DFT results

When a freestanding (100)-oriented antipolar Pbca ZrO2 thin film with a thickness of 6 cation layers (10.1 × 5.3 × 5.1 Å cell setting, surface peroxide formed by adding 1 O per face per 27 Å² cell) is calculated with r2SCAN+rVV10 (remark: not checked against measurements), the mean bond length of peroxide O bound to 2 cations (at the surface) is 2.23 Å and the mean Bader charge of peroxide O bound to 2 cations (at the surface) is -0.69 e.